DFT results

Task: estimate the DFT (r2SCAN) result for Au3In intermetallic (Pmmn, no. 59) (+1.5% (001) biaxial strain) (remark: doubtful).
Answer: strain-induced change in total energy 3.231 meV atom⁻¹

Task: estimate the SevenNet-0 (machine-learned potential) result for Cd2SSe (R-3m, no. 166) (+1.5% [1-100]/[11-20] shear strain).
Answer: strain-induced change in total energy 0.360 meV atom⁻¹ and τ 0.345 GPa

Task: estimate the Stillinger-Weber (force field) result for the zinc sulfide ZnS (P3m1, no. 156) (+1% (10-10) biaxial strain).
Answer: strain-induced change in total energy 1.136 meV atom⁻¹ and average in-plane stress (tensile positive) 0.931 GPa

Task: estimate the PET-MAD-S 1.6 (machine-learned potential) result for the scandium indium nitride Sc5InN6 (P4/mmm, no. 123) (-2% (001) biaxial strain).
Answer: strain-induced change in total energy 13.25 meV atom⁻¹ and average in-plane stress (tensile positive) -9.740 GPa

Task: estimate the DFT (LDA) result for the iron palladium sulfide FePdS2 (P-6m2, no. 187) (uniaxial strain ε = -2% along [0001]) (remark: doubtful).
Answer: strain-induced change in total energy 8.134 meV atom⁻¹ and uniaxial stress (tension positive) -9.458 GPa

Task: estimate the MACE-MPA-0 (machine-learned potential) result for Ba2ZnBi2 intermetallic (Ibam, no. 72) (uniaxial strain ε = -2.4% along [010]).
Answer: strain-induced change in total energy 3.785 meV atom⁻¹ and uniaxial stress (tension positive) -1.337 GPa

Task: estimate the MACE-MPA-0 (machine-learned potential) result for In5AlP5Sb (Pmm2) (-2% uniaxial strain along [100]).
Answer: strain-induced change in total energy 2.520 meV atom⁻¹ and uniaxial stress (tension positive) -1.503 GPa

Task: estimate the SevenNet-l3i5 (machine-learned potential) result for the strontium tantalum oxide SrTa2O6 (C2/m, no. 12) (+0.5% (100) biaxial strain).
Answer: strain-induced change in total energy 0.412 meV atom⁻¹ and average in-plane stress (tensile positive) 0.864 GPa